When the Cl–vacancy complex (Cl<sub>C</sub>–Va<sub>Si</sub>) in 4H-silicon carbide (in its lowest form at each charge) is calculated with DFT-r2SCAN (remark: not checked against measurements), the relaxation volume in charge state 0 is 7.8 Å^3, the strain derivative of the formation energy in charge state 0 under tensile biaxial strain in the (001) plane is -165 meV/%, the strain derivative of the defect formation energy for uniaxial stress along [100] (tensile strain positive), charge state 0, minimum over defect orientations is -81 meV/% and the rate of change of the formation energy with uniaxial-stress tensile strain along [100], q = 0, highest value over orientations is -54 meV/%. When the S–N complex (S<sub>N</sub>–N<sub>i</sub>) in hexagonal gallium(III) nitride (in its lowest form at each charge) is calculated with DD-r²SCAN (remark: not checked against measurements), the relaxation volume in charge state 0 is 20.3 Å^3, the strain derivative of the formation energy in charge state 0 under tensile biaxial strain in the (001) plane is -420 meV/%, the strain derivative of the defect formation energy for uniaxial stress along [100] (tensile strain positive), charge state 0, minimum over defect orientations is -186 meV/% and the rate of change of the formation energy with uniaxial-stress tensile strain along [100], q = 0, highest value over orientations is -52 meV/%.